DFT-HSE06 predicts that a neutral Al vacancy (site 1 of 3) in In2GaAl3P6 (Pm) (24-atom cell, from the pure elements) (remark: doubtful: it includes the strain energy of another functional's geometry) has a formation energy of 5.64 eV.
DFT-PBEsol gives a neutral Ge-site vacancy (site 3 of 3) in Ge5Se6 (C2/m, #12) (33-atom cell, Ge-rich) a formation energy of 0.69 eV.
DFT-HSE06 gives a neutral Ba-site vacancy (site 2 of 2) in barium tin bismuth oxide Ba3Sn2BiO9 (P-3m1, #164) (30-atom cell, from the pure elements) (remark: doubtful: it includes the strain energy of another functional's geometry) a formation energy of 7.64 eV.
DFT-HSE06 predicts that a neutral C interstitial in TiTaRu6 (P4/mmm) (32-atom cell, from the pure elements) (remark: doubtful: it includes the strain energy of another functional's geometry) has a formation energy of -1.40 eV.
DFT-r2SCAN gives a neutral Hf-site vacancy (3-fold site) in chromium hafnium carbide Cr2Hf2C3 (R3m, #160) (28-atom cell, from the pure elements) (remark: doubtful: it includes the strain energy of another functional's geometry) a formation energy of 4.59 eV.
SOGGA11 gives a neutral Ir-site vacancy (site 2 of 3) in W2Ru3Ir3 intermetallic (Pm, #6) (32-atom cell, from the pure elements) (remark: doubtful: it includes the strain energy of another functional's geometry) a formation energy of 3.11 eV.
DFT-r2SCAN gives a neutral F-site vacancy in Sr2FeO3F (I4mm, #107) (28-atom cell, from the pure elements) a formation energy of 6.24 eV.
r²SCAN+D3(BJ)-ATM predicts that a neutral Al-site vacancy in PtCuAl intermetallic (P-3m1, #164) (36-atom cell, from the pure elements) has a formation energy of 2.43 eV.
rVV10 predicts that a neutral Zr vacancy in Zr2Br3Cl3 (P-62m) (24-atom cell, from the pure elements) has a formation energy of 1.09 eV.
DFT-r2SCAN predicts that neutral Mg on the Pd site in Mg2Sc2Pd intermetallic (I4/mmm, #139) (25-atom cell, from the pure elements) has a formation energy of 1.83 eV.
BEEF-vdW gives a neutral Se-site vacancy (site 2 of 2) in La6PtSe3S2 (P-1, #2) (36-atom cell, from the pure elements) (remark: doubtful: it includes the strain energy of another functional's geometry) a formation energy of 4.64 eV.
DFT-r2SCAN predicts that a neutral Mg-site vacancy in ordered CaMg1.5Zn0.5 (P6_3/mmc, #194) (36-atom cell, from the pure elements) has a formation energy of 1.07 eV.
DFT-HSE06 gives a neutral Ni-site vacancy in CoNi2AgAl4 intermetallic (P4/mmm, #123) (32-atom cell, from the pure elements) (remark: doubtful: it includes the strain energy of another functional's geometry) a formation energy of 1.59 eV.
DFT-r2SCAN gives neutral Zn on the Mg site (next to 1 S and 3 Te) in Mg2Zn5STe6 (R3m, #160) (42-atom cell, from the pure elements) a formation energy of 0.96 eV.
r²SCAN-L gives a neutral Zr-site vacancy (site 1 of 2) in MgZr3Pd12 intermetallic (P4/mmm, #123) (32-atom cell, from the pure elements) (remark: doubtful: it includes the strain energy of another functional's geometry) a formation energy of 4.19 eV.
PET-OMat-S (machine-learned potential) gives a neutral native Te interstitial in Cd3Se2Te (I-4m2, #119) (30-atom cell, from the pure elements) a formation energy of 1.60 eV.
DFT-r2SCAN gives neutral H at an interstitial site in SrGa6 intermetallic (P4/mmm, #123) (28-atom cell, Sr-rich) a formation energy of 1.67 eV.
DFT-PBEsol gives neutral Al on the Ir site (next to 4 Al and 8 Ir) in ordered Ir3In0.5Al0.5 (P4/mmm, #123) (32-atom cell, from the pure elements) a formation energy of -1.27 eV.
DFT-r2SCAN predicts that a neutral vanadium-site vacancy in Hf3VCN3 (Amm2, #38) (32-atom cell, from the pure elements) has a formation energy of 2.62 eV.
DFT-PBEsol gives a neutral P-site vacancy (9-fold site) in magnesium chromium phosphide MgCr6P4 (P-6m2, #187) (33-atom cell, from the pure elements) a formation energy of 3.77 eV.
DFT-HSE06 gives a neutral Fe-site vacancy in iron cobalt hafnium silicide FeCoHfSi2 (I-4m2, #119) (25-atom cell, from the pure elements) (remark: doubtful: it includes the strain energy of another functional's geometry) a formation energy of 0.21 eV.
PET-MAD-S 1.6 (machine-learned potential) predicts that neutral N at an interstitial site in ScPd5In2 intermetallic (I4/mmm, #139) (32-atom cell, from the pure elements) has a formation energy of 0.64 eV.
PET-OMat-S (machine-learned potential) gives a neutral Ba-site vacancy in barium strontium sulfide BaSr2S3 (P-3m1, #164) (24-atom cell, from the pure elements) a formation energy of 6.74 eV.
r²SCAN+D3(BJ) gives a neutral Ge vacancy in HfGeO4 (P4/nbm) (48-atom cell, from the pure elements) (remark: doubtful) a formation energy of 9.58 eV.
DFT (LDA) predicts that neutral Se on the Te site in a sheet of CuBiSeTe (32-atom cell, from the pure elements) (remark: doubtful: it includes the strain energy of another functional's geometry) has a formation energy of -0.32 eV.
DFT-r2SCAN gives a neutral Ti vacancy (site 1 of 2) in NaLaTi2O6 (R3) (40-atom cell, from the pure elements) a formation energy of 16.08 eV.
PET-OMat-S (machine-learned potential) gives a neutral Rb-site vacancy in rubidium copper tantalum sulfide Rb2CuTaS4 (Fddd, #70) (32-atom cell, from the pure elements) a formation energy of 2.56 eV.
r²SCAN+SOC predicts that a neutral Cr-site vacancy in Mo3Cr intermetallic (Pm-3n, #223) (32-atom cell, Mo-rich) has a formation energy of 3.39 eV.
DFT-HSE06 gives a neutral Ge-site vacancy in ordered Si1.5Ge0.5C (P-4m2, #115) (48-atom cell, from the pure elements) (remark: doubtful: it includes the strain energy of another functional's geometry) a formation energy of -1.43 eV.
DFT-r2SCAN gives a neutral Fe vacancy (next to 6 Co and 2 Ni) in Fe4Co3Ni (Pmmm) (32-atom cell, from the pure elements) a formation energy of 1.93 eV.
DFT-PBEsol predicts that a neutral native Ga interstitial in Ca2AuGa intermetallic (Fm-3m, #225) (32-atom cell, from the pure elements) has a formation energy of 0.77 eV.
DFT-r2SCAN predicts that a neutral native vanadium interstitial in indium manganese vanadium fluoride InMnVF6 (P312, #149) (27-atom cell, from the pure elements) (remark: doubtful: the reference from which the result counts may be unsound) has a formation energy of -0.76 eV.